ωB97M-V/SMD//B3LYP-D4 gives the third transition state in the aqueous cleavage of the Si-Si bond of SiH(OSiH3)(SiH3)-SiH3 (a cluster model of silicon's native oxide) by HF2⁻ with NH4⁺ (3 further explicit waters, etchant at 1 mol/L, its parts already together, associative path; at this point: Si-F forms and 3 H transfers) an intrinsic atomic orbital charge on the central Si of 1.27 e, an intrinsic atomic orbital charge on the leaving Si of -0.11 e and a Si-F Wiberg bond order (forming bond) of 0.11.
ωB97M-V/SMD//B3LYP-D4 predicts that the third transition state in the aqueous cleavage of the Si-Ge bond of SiH2(OH)-GeH3 (a cluster model of SiGe) by F⁻ with NH4⁺ (3 further explicit waters, etchant at 1 mol/L, its parts already together, associative path; at this point: H transfer) has an intrinsic atomic orbital charge on the central Si of 1.43 e and an intrinsic atomic orbital charge on the leaving Ge of -0.15 e.
ωB97M-V/SMD//B3LYP-D4 gives the second intermediate in the aqueous cleavage of the Si-Si bond of SiHF-Si on an edge of a ten-atom cage cut from silicon and capped with H, as on a (100) face (a cluster model of silicon) by HF2⁻ with NH4⁺ (3 further explicit waters, etchant at 1 mol/L, its parts already together, associative path; at this point: with the bond broken and a new group on the center) an intrinsic atomic orbital charge on the central Si of 1.36 e and an intrinsic atomic orbital charge on the leaving Si of -0.40 e.
ωB97M-V/SMD//B3LYP-D4 predicts that the second intermediate of Si–Si bond scission in Si(OH)<sub>3</sub>–SiH(SiH<sub>3</sub>)<sub>2</sub> (Si cluster model) by aqueous OH⁻ (3 further explicit waters, etchant at 1 mol/L, associative path; at this point: with the bond broken and a new group on the center) has an intrinsic atomic orbital charge on the central Si of 1.93 e and an intrinsic atomic orbital charge on the leaving Si of -0.43 e.
ωB97M-V/SMD//B3LYP-D4 gives the fourth transition state in the aqueous cleavage of the Si-Si bond of Si(NH2)3-SiH3 (a cluster model of silicon-rich nitride) by HF2⁻ (3 further explicit waters, etchant at 1 mol/L, associative path; at this point: H transfer) an intrinsic atomic orbital charge on the central Si of 1.85 e and an intrinsic atomic orbital charge on the leaving Si of 0.04 e.
ωB97M-V/SMD//B3LYP-D4 gives the second intermediate in the aqueous cleavage of the Si-Si bond of SiH3-SiH3 (a cluster model of silicon) by NH3 (3 further explicit waters, etchant at 1 mol/L, direct path with no adduct; at this point: with the bond broken and a new group on the center) an intrinsic atomic orbital charge on the central Si of 0.96 e and an intrinsic atomic orbital charge on the leaving Si of -0.28 e.
ωB97M-V/SMD//B3LYP-D4 gives transition state 3 for the OH⁻-mediated scission of the Si–Si bond in SiH(SiH<sub>3</sub>)<sub>2</sub>–SiH<sub>3</sub> (model cluster for Si) in water (4 further explicit waters, etchant at 1 mol/L, associative path; at this point: H transfer) an intrinsic atomic orbital charge on the central Si of 0.67 e and an intrinsic atomic orbital charge on the leaving Si of -0.06 e.
ωB97M-V/SMD//B3LYP-D4 gives the third transition state in the aqueous cleavage of the Si-Si bond of Si(OH)3-Si(SiH3)3 (a cluster model of silicon) by F⁻ (3 further explicit waters, etchant at 1 mol/L, associative path; at this point: H transfer) an intrinsic atomic orbital charge on the central Si of 1.96 e and an intrinsic atomic orbital charge on the leaving Si of -0.33 e.
ωB97M-V/SMD//B3LYP-D4 gives the third transition state in the aqueous cleavage of the Si-Sb bond of Si(OH)3-SbH2 (a cluster model of antimony-doped silicon) by water (3 further explicit waters, in pure water, associative path; at this point: H transfer) an intrinsic atomic orbital charge on the central Si of 1.97 e and an intrinsic atomic orbital charge on the leaving Sb of -0.19 e.
ωB97M-V/SMD//B3LYP-D4 gives the third transition state in the aqueous cleavage of the Si-H bond of Si(SiH3)2(OH)-H (a cluster model of silicon) by OH⁻ (3 further explicit waters, etchant at 1 mol/L, associative path; at this point: H transfer) an intrinsic atomic orbital charge on the central Si of 1.07 e and an intrinsic atomic orbital charge on the leaving H of -0.46 e.